Simulation summary

Crystal  Case  Theory  Remark  ⟨ICOHP⟩ of Br–Ga bonds, added Br bound to 1 Ga [eV]  ⟨ICOBI⟩(Br–Ga), added Br, CN_Ga = 1
GaN(0001), with OH on three in four of the top Ga atoms and H2O on the rest, after replacing 8.6 OH per nm² by Br  1.05 nm² cell  r²SCAN+rVV10  a rebuilt layer, which a real surface needn't reach; from a provisional projection; the polar slab has an unscreened field; the starting surface has a lower form  -6.41  0.90